Calculated properties

We ran GGA-PBE on ZrHfO4 (010) in P21/m (slab thickness = 3.4 Å) and found that its ionization energy is 7.19 eV. We ran rev-vdW-DF2 on Ta substituting for W in WMoSe4 in P-6m2 (1 in 4) and found that its substitution energy is -0.67 eV. When Li4AgCuSb2 (11-20) in R3m (slab thickness = 11.5 Å) is calculated with r²SCAN+D4, the ionization energy is 3.54 eV. When Ge2Sb2Se2Te2S in Cm is calculated with GGA-PBE, the energy of formation is -0.12 eV/atom. When W3Mo2N5 in Cm is calculated with LDA, the density of states within about 0.4 eV of the Fermi level is 0.526 states/eV per atom. We ran PET-MAD-S 1.6+D3(BJ) (machine-learned potential) on a sheet of BiSbTe3 in P2/m (1 layer) and found that its cleavage energy is 0.34 J/m2. We ran GGA-PBE on NbWMo in Fmm2 and found that its lattice constant a is 3.209 Å, its lattice constant b is 4.553 Å, its lattice constant c is 13.61 Å, its density is 12.45 g/cm³, its mean distance to the nearest neighbour is 2.740 Å and its shortest distance between two atoms is 2.718 Å. We ran LDA on the (100) surface plane of stishovite (silica) in P42/mnm (slab thickness = 6.3 Å) and found that its ionization energy is 8.87 eV. In the lab, SiO2 (amorphous) shows an ionisation energy of 9.4 eV. We ran LAK on the neutral Ta self-interstitial (Ta_i) in Ta5NbN3 in Cm (27-atom supercell, elemental reference states) (remark: doubtful: it includes the strain energy of another functional's geometry) and found that its defect formation energy is 10.79 eV. We ran PBE+D3(BJ) on N substituting for S (site 3 of 8) in ZrSnS4 in P3m1 (1 in 24) and found that its substitution energy is 2.95 eV. We ran r²SCAN on a neutral vacant Mn site (VMn) in HgMnO3 in Pm-3m (40-atom supercell, elemental reference states) and found that its defect formation energy is 9.27 eV. When MoIr3 (111) in Pm-3m (slab thickness = 11.1 Å) is calculated with GGA-PBE, the work function is 5.29 eV. We ran GGA-PBEsol on a neutral Mn-on-Fe antisite (MnFe) (site 1 of 2) in MnFe3F8 in Cmmm (supercell of 24 atoms) (remark: not the ground state) and found that its mean outward shift of the defect site's first shell of neighbours is 0.038 Å and its largest shift of a host atom is 0.053 Å. When Ta2NbSi6 (001) in C222 (slab thickness = 19.7 Å) is calculated with GGA-PBEsol, the mean distance to the nearest neighbour is 2.572 Å, the distance between the film's outermost nuclei is 17.67 Å and the shortest distance between two atoms is 2.526 Å. When ScInN2 (110) in P4/mmm (slab thickness = 4.6 Å) is calculated with GGA-PBEsol, the electron affinity is 3.83 eV. We ran GGA-PBE on GeSi3C3Sn in R3m and found that its density of states within about 0.2 eV of the Fermi level is 0.124 states/eV per atom.